Simulation summary

MgCd3SeTe3 in No. 38, point defect Cl_{Se}, 1 in 4
functional: r2SCAN
remark: doubtful
ΔE_sub: 0.67 eV

CdGeP2 chalcopyrite, point defect As_{P}, 1 in 16
functional: PBEsol
ΔE_sub: 0.13 eV

L12 TaRh3, point defect Mn_{Ta}, 1 in 8
functional: BEEF-vdW
remark: doubtful: it includes the strain energy of another functional's geometry
ΔE_sub: 3.08 eV

silver cadmium aluminum telluride AgCdAlTe3 in No. 8, point defect Sn_{Al}, 1 in 6
functional: PBEsol
ΔE_sub: 1.09 eV

Ga2S3 in I41md, Al substituting for Ga, 1 in 16
functional: r2SCAN+D3(BJ)-ATM
ΔE_sub: -1.03 eV

Zn2SiO4-V in Imma, Se substituting for O (site 1 of 4), 1 in 16
functional: r2SCAN
ΔE_sub: 5.91 eV

ReSTe in F-43m, W substituting for Re, 1 in 16
functional: r2SCAN+D3(BJ)-ATM
remark: doubtful
ΔE_sub: -0.62 eV

TaW7 intermetallic in No. 200, point defect Hf_{Ta}, 1 in 8
functional: PET-OMat-S (machine-learned potential)
ΔE_sub: 0.65 eV